Computed values

rev-vdW-DF2 gives an adlayer of atomic Br on Mo(111) (1.2 nm² cell) a work function Φ at 0.8 nm⁻² of 4.30 eV, a Bader net charge per adsorbed species (mean) at 0.8/nm² of -0.55 e, a work function Φ at 5.0 nm⁻² of 4.45 eV, a Bader net charge per adsorbed species (mean) at 5.0/nm² of -0.53 e, a work function Φ at 5.8 nm⁻² of 4.50 eV and a Bader net charge per adsorbed species (mean) at 5.8/nm² of -0.53 e.

transition-state theory with Eckart tunneling on ωB97M-V//ωB97X-D3(BJ) gives the exchange reaction GeH4(g) + SiH2Cl2(g) → GeH3Cl(g) + SiH3Cl(g) (remark: not checked against measurements) a log10 of the reaction efficiency k/k_coll at 100 °C in the high-pressure limit of -29.6, a log10 of the reaction efficiency k/k_coll at 200 °C in the high-pressure limit of -24.0, a log10 of the reaction efficiency k/k_coll at 300 °C in the high-pressure limit of -20.4 and a log10 of the reaction efficiency k/k_coll at 400 °C in the high-pressure limit of -17.8.